We ran r2SCAN+rVV10 on the band of the O-H stretch of weakly hydrogen-bonded OH bonded to Si (mixed with the O-H stretch of hydrogen-bonded OH bonded to Hf; one mode per cell) at the reacting site after the step O-HfBr3* + H2O → O-HfBr2(OH)* + HBr (earlier: HfBr4 binds at O-H and loses Br as HBr) on α-cristobalite SiO₂(101) with a single-silanol density of 4.9 nm⁻² (1.6 nm² surface cell) (remark: such values missed their lab check in r2SCAN+rVV10; the product may have lower forms; rough for a hydrogen-bonded group) and found that its anharmonic frequency (Morse estimate) is 3456 cm^-1.